Calculated properties

derived from G0W0 from HSE06 predicts that Al2(N3)3N (R-3m) has a widening of HSE06's gap by G0W0 of 2.29 eV.